We ran HSE06 on r2SCAN geometries on a Ga atom (bonded to 4 O; 3.65 Å from the defect) at an O vacancy (charge 0; the missing O was bonded to 3 In and 1 Zn; nearest metals In at 1.7 Å, Zn at 2.0 Å, In at 2.5 Å, In at 2.9 Å and In at 2.9 Å) in a-InGaZnO₄ at a low density of 5.53 g/cm³ (remark: such values missed their lab check; a learned potential made the glass) and found that its ⁷¹Ga quadrupolar coupling constant C_Q is 13.8 MHz.

We ran LAK on r2SCAN geometries on a Ga atom (with a share of the trapped electrons; neighbours O at 1.89, 1.92 and 1.94 Å; nearest metal Ga at 2.72 Å; 1.59 Å from the defect) at an O vacancy (charge 0; the missing O was bonded to 1 In and 2 Ga; nearest metals Ga at 1.6 Å, Ga at 1.7 Å, In at 2.2 Å, In at 3.3 Å and Ga at 3.5 Å) in amorphous In-Ga oxide (In:Ga = 1:2) (remark: such values missed their lab check; a learned potential made the glass) and found that its ⁷¹Ga quadrupolar coupling constant C_Q is -19.9 MHz and its quadrupolar asymmetry parameter ηQ is 0.78.

When a Ga atom (bonded to 4 O; 3.12 Å from the defect) at interstitial H (charge -1; as H on metal; nearest metals Ga at 1.7 Å, Ga at 1.7 Å, Ga at 2.8 Å, Ga at 3.1 Å and Zn at 3.3 Å) in a-InGaZnO (In:Ga:Zn = 2:1:1) is calculated with LAK on r2SCAN geometries (remark: such values missed their lab check; a learned potential made the glass; usually not the lowest form at this charge; the sign means little, as η is near 1), the ⁷¹Ga quadrupolar coupling constant C_Q is 17.7 MHz.

We ran r2SCAN meta-GGA on a Ga atom (bonded to 4 O; 3.57 Å from the defect) at interstitial H (charge -1; as H on metal; nearest metals Zn at 1.5 Å, Ga at 2.1 Å, In at 3.3 Å, Zn at 3.4 Å and Ga at 3.5 Å) in a-InGaZnO (In:Ga:Zn = 1:2:1) (remark: such values missed their lab check; a learned potential made the glass; usually not the lowest form at this charge; includes a lasting rearrangement of the glass) and found that its ⁷¹Ga quadrupolar coupling constant C_Q is -25.7 MHz and its quadrupolar asymmetry parameter ηQ is 0.34.

We ran LAK on r2SCAN geometries on a Ga atom (with a share of the trapped electrons; neighbours O at 1.81, 1.93 and 1.93 Å; nearest metal Ga at 2.52 Å; 1.5 Å from the defect) at an O vacancy (charge 0; the missing O was bonded to 2 Ga and 1 Zn; nearest metals Ga at 1.5 Å, Ga at 1.6 Å, Zn at 2.0 Å, Zn at 2.7 Å and Zn at 3.6 Å) in amorphous GaZnO_x (Ga/Zn = 1/2) (remark: such values missed their lab check; a learned potential made the glass) and found that its ⁷¹Ga quadrupolar coupling constant C_Q is 24.7 MHz and its quadrupolar asymmetry parameter ηQ is 0.84.

We ran HSE06 on r2SCAN geometries on a Ga atom (bonded to 4 O; 3.05 Å from the defect) at interstitial H (charge -1; as a hydroxyl; nearest metals Ga at 2.5 Å, Ga at 2.6 Å, Ga at 2.6 Å, Ga at 2.7 Å and Ga at 3.0 Å) in amorphous Ga2O3 (remark: such values missed their lab check; a learned potential made the glass; metals trap two of the electrons, and in HSE06 such forms are almost never as stable as charge +1) and found that its ⁷¹Ga quadrupolar coupling constant C_Q is -17.5 MHz.

We ran HSE06 on r2SCAN geometries on a Ga atom (bonded to 5 O; 2.35 Å from the defect) at interstitial H (charge +1; as a hydroxyl; nearest metals Ga at 2.3 Å, Zn at 2.3 Å, Ga at 2.4 Å, Ga at 2.6 Å and Zn at 2.8 Å) in amorphous GaZnO_x (Ga/Zn = 1/1) (remark: such values missed their lab check; a learned potential made the glass) and found that its ⁷¹Ga quadrupolar coupling constant C_Q is 11.6 MHz.

When a Ga atom (bonded to 5 O; 3.65 Å from the defect) at interstitial H (charge +1; as a hydroxyl; nearest metals In at 2.6 Å, In at 2.7 Å, Ga at 2.8 Å, In at 2.8 Å and Ga at 2.9 Å) in amorphous InGaO_x (In/Ga = 1/1) is calculated with HSE06 on r2SCAN geometries (remark: such values missed their lab check; a learned potential made the glass), the ⁷¹Ga quadrupolar coupling constant C_Q is -20.5 MHz.

We ran r2SCAN meta-GGA on a Ga atom (bonded to 5 O; to 4 O without the defect; 3.07 Å from the defect) at an O vacancy holding one H (charge +1; as H on metal; the missing O was bonded to 2 Ga and 1 Zn; nearest metals Ga at 1.8 Å, Zn at 2.0 Å, Ga at 2.5 Å, Zn at 3.1 Å and Ga at 3.3 Å) in amorphous GaZnO_x (Ga/Zn = 2/1) (remark: such values missed their lab check; a learned potential made the glass) and found that its ⁷¹Ga quadrupolar coupling constant C_Q is 13.7 MHz and its quadrupolar asymmetry parameter ηQ is 0.69.

When a Ga atom (bonded to 5 O; 3.79 Å from the defect) at an O vacancy (charge +2; the missing O was bonded to 1 In, 1 Ga and 1 Zn; nearest metals In at 2.8 Å, Zn at 2.9 Å, Ga at 3.1 Å, In at 3.3 Å and Ga at 3.5 Å) in amorphous In-Ga-Zn oxide (In:Ga:Zn = 2:3:1) is calculated with r2SCAN meta-GGA (remark: such values missed their lab check; a learned potential made the glass; includes a lasting rearrangement of the glass), the ⁷¹Ga quadrupolar coupling constant C_Q is 5.6 MHz and the quadrupolar asymmetry parameter ηQ is 0.74.

We ran r2SCAN meta-GGA on a Ga atom (bonded to 4 O at 1.83 to 1.93 Å) in a-InGaZnO (In:Ga:Zn = 2:2:1) (defect-free, melt-quenched sample 2) (remark: such values missed their lab check; a learned potential made the glass) and found that its ⁷¹Ga quadrupolar coupling constant C_Q is 16.9 MHz and its quadrupolar asymmetry parameter ηQ is 0.49.

When a Ga atom (neighbours O at 1.83, 1.86, 1.87 and 1.90 Å; nearest metal In at 3.08 Å; 2.41 Å from the defect) at interstitial H (charge +1; as a hydroxyl; nearest metals Ga at 2.4 Å, Zn at 2.6 Å, In at 2.6 Å, Ga at 3.1 Å and Ga at 3.5 Å) in amorphous In-Ga-Zn oxide (In:Ga:Zn = 1:1:4) is calculated with r2SCAN meta-GGA (remark: such values missed their lab check; a learned potential made the glass; the sign means little, as η is near 1), the ⁷¹Ga quadrupolar coupling constant C_Q is -15.8 MHz and the quadrupolar asymmetry parameter ηQ is 0.96.

We ran r2SCAN meta-GGA on a Ga atom (bonded to 4 O; 3.91 Å from the defect) at an O vacancy holding one H (charge +1; as H on metal; the missing O was bonded to 3 In; nearest metals In at 2.0 Å, In at 2.0 Å, In at 2.2 Å, Ga at 3.5 Å and Zn at 3.7 Å) in a-InGaZnO (In:Ga:Zn = 3:1:2) (remark: such values missed their lab check; a learned potential made the glass) and found that its ⁷¹Ga quadrupolar coupling constant C_Q is -16.8 MHz and its quadrupolar asymmetry parameter ηQ is 0.09.

When a Ga atom (bonded to 4 O; 3.67 Å from the defect) at an O vacancy (charge +2; the missing O was bonded to 3 Ga; nearest metals Ga at 2.3 Å, Ga at 2.6 Å, Ga at 2.8 Å, Ga at 2.8 Å and Zn at 2.9 Å) in a-InGaZnO (In:Ga:Zn = 1:3:2) is calculated with LAK on r2SCAN geometries (remark: such values missed their lab check; a learned potential made the glass; the sign means little, as η is near 1), the ⁷¹Ga quadrupolar coupling constant C_Q is 17.8 MHz.

We ran LAK on r2SCAN geometries on a Ga atom (bonded to 4 O; 3.21 Å from the defect) at interstitial H (charge +1; as a hydroxyl; nearest metals Ga at 2.4 Å, Zn at 2.6 Å, Zn at 2.7 Å, Zn at 2.8 Å and Ga at 3.2 Å) in a-InGaZnO (In:Ga:Zn = 1:3:6) (remark: such values missed their lab check; a learned potential made the glass) and found that its ⁷¹Ga quadrupolar coupling constant C_Q is 10.0 MHz.